Simulation summary

Formula	Symmetry	System	Theory	Result
Rb5GeO3(NH)(NH2)	P-1	-	B3LYP	volume 19 Å³ per atom
MgV₆O₁₅	Cm	(201̄) surface plane	DFT (r2SCAN)	surface energy 0.5 J/m²
CuAs2	P21/c	(100) surface	DFT (r2SCAN)	ionization energy 4.3 eV
MgMnFeS₃	P4/nmm	-	r2SCAN+rVV10	formation energy -1.1 eV per atom
Ti₂RuO₆	P2₁/c	-	LAK	magnetic moment 0.0 μB per atom
Ag₂BiIO₆	R3̄	-	AFQMC on cohesion (with the RPA's size correction)	cohesive energy by AFQMC 3.14 eV per atom; share of the cohesive energy that comes from correlation 75 %
NbPdZn₂	P4mm	-	DFT (r2SCAN)	magnetic moment 0.0 μB per atom
NbMnSi	Pnma	-	DFT (r2SCAN)	formation energy -0.6 eV per atom
Ba2V5As5	I4/m	-	DFT (PBEsol)	magnetic moment 0.0 μB per atom
Re(NH₃)₂O(OH)₂·2H₂O	P1̄	-	HSE06+D3	volume 8 Å³ per atom
CuCoScF₇	Cmc2₁	-	r2SCAN+U	volume 14 Å³ per atom
BaSr₅As₃	P1̄	-	DFT (r2SCAN)	largest atomic moment 0.17 μB; magnetisation 0.00 T; size of the spin polarisation at Fermi level 0.00 %; lead of parallel spins over the best other order -67 meV per magnetic atom
NaCa₅Ni₄O₁₂	C2	-	r2SCAN+U	computed band gap 0.5 eV
CuZr₂N₃	P2/c	-	DFT (r2SCAN)	magnetic moment 0.0 μB per atom
La₂Th₃	I4/mmm	-	r2SCAN+rVV10	computed band gap 0.0 eV
Ti₂TcAl	Fm3̄m	-	DFT (r2SCAN)	bulk modulus 170 GPa